formula; symmetry; system; theory; remark; result
Mg2NF; I41/amd; (001) surface, 10.0 Å film; DFT-PBEsol; -; "share of 589 nm light that the free film absorbs 0.056 %; share of 193 nm light that the free film absorbs 12.91 %"
WReS2Se2; Cm, #8; sheet, 2L; r2SCAN+D3(BJ); -; "share of 589 nm light that the free film absorbs 8.393 %; share of 193 nm light that the free film absorbs 25.72 %"
HgPH3; P21/m; sheet, 3 layers; HISS+SOC; -; "share of 589 nm light that the free film absorbs 0.000 %; share of 193 nm light that the free film absorbs 12.97 %"
(001)-oriented LiCaSb surface; Pnma, #62; film thickness 8.2 Å; HSE12; -; "share of 589 nm light that the free film absorbs 5.471 %; share of 193 nm light that the free film absorbs 11.24 %"
GaN; -; (110) film, thickness ≈ 8 Å, Sc substituted for the outermost Ga; DFT-PBEsol; -; "share of 589 nm light that the free film absorbs 4.075 %; share of 193 nm light that the free film absorbs 18.95 %"
ScTaO4; P2/m, #10; sheet, 2L; HSE06+D3(BJ); -; "share of 589 nm light that the free film absorbs 0.000 %; share of 193 nm light that the free film absorbs 18.41 %"
Zn2HfO4; Pbam; (010) surface, 14.4 Å film; DFT-HSE06; -; "share of 589 nm light that the free film absorbs 0.000 %; share of 193 nm light that the free film absorbs 7.651 %"
(001)-oriented pyrite-type SiN2 surface; -; film thickness 8.9 Å; DFT-r2SCAN; -; "share of 589 nm light that the free film absorbs 0.000 %; share of 193 nm light that the free film absorbs 8.709 %"
WMoSTe3; P21/m; sheet, 1 layer; rev-vdW-DF2; -; "share of 589 nm light that the free film absorbs 14.96 %; share of 193 nm light that the free film absorbs 8.486 %"
(100)-oriented Ga3NP2 surface; I-4m2, #119; film thickness 5.5 Å; DFT-PBEsol; -; "share of 589 nm light that the free film absorbs 3.557 %; share of 193 nm light that the free film absorbs 12.84 %"
(001)-oriented rock salt KBr surface; Fm-3m, #225; film thickness 19.7 Å; GW (G₀W₀@r2SCAN); doubtful; "share of 589 nm light that the free film absorbs 0.000 %; share of 193 nm light that the free film absorbs 0.000 %"
BSe; R-3m, #166; sheet, 2L; HSE12; -; "share of 589 nm light that the free film absorbs 0.000 %; share of 193 nm light that the free film absorbs 29.27 %"
(10-10)-oriented Ta2Nb surface; P-3m1, #164; film thickness 12.0 Å; DFT-PBEsol; -; "share of 589 nm light that the free film absorbs 20.33 %; share of 193 nm light that the free film absorbs 17.23 %"
Rb2AuCuTe2; -; (100) film, slab thickness of about 8 Å, indexed in the ordered cell, Rb atoms nearest the surface replaced with K; DFT-HSE06; doubtful; share of 589 nm light that the free film absorbs 1.165 %